At the r²SCAN+U level, Mg₁₅Ni₁₆CrO₃₂ [#139] (remark: the magnetic order is undecided) shows a total magnetic moment per atom of 0.06 μ_B/atom.

According to HSE06, Mg6Ti9N16 [P2] has a total magnetic moment per atom of 0.00 μ_B/atom.

At the r2SCAN level, rock-salt calcium telluride [#225] shows a total magnetic moment per atom of 0.00 μ_B/atom.

According to HSE06, Zn3GaOF7 [Imm2] has a total magnetic moment per atom of 0.00 μ_B/atom.

According to r2SCAN, Sr₂Pd₅Pt₂CuSi₈ [#5] has a total magnetic moment per atom of 0.00 μ_B/atom.

According to HSEsol, Mg₁₁Hg₄SnTe₁₆ [#121] has a total magnetic moment per atom of 0.00 μ_B/atom.

According to r²SCAN+U, Rb4Ni11O24 [P-1] has a total magnetic moment per atom of 0.00 μ_B/atom.

At the HSE06 level, normal spinel magnesium aluminate shows a total magnetic moment per atom of 0.00 μ_B/atom.

According to r²SCAN+rVV10, Ba₅W₄O₁₅ [#194] has a total magnetic moment per atom of 0.00 μ_B/atom.

According to r2SCAN, Ti₉SnS₁₆ [#164] has a total magnetic moment per atom of 0.00 μ_B/atom.

According to r2SCAN, V₂Re [#164] has a total magnetic moment per atom of 0.00 μ_B/atom.

According to r²SCAN+U, Mn₂SnO₆ [#62] has a total magnetic moment per atom of 0.00 μ_B/atom.

According to r2SCAN, Sr₂HfTaO₆ [#14] has a total magnetic moment per atom of 0.00 μ_B/atom.

At the r2SCAN level, TiNiCu2 [Pmmn] shows a total magnetic moment per atom of 0.00 μ_B/atom.

According to B3LYP, ordered Sr₀.₉₃₇₅Ca₀.₀₆₂₅Cu₂O₂ [#115] has a total magnetic moment per atom of 0.00 μ_B/atom.

At the r2SCAN level, KNa11BiNb3O16 [Cm] shows a total magnetic moment per atom of 0.00 μ_B/atom.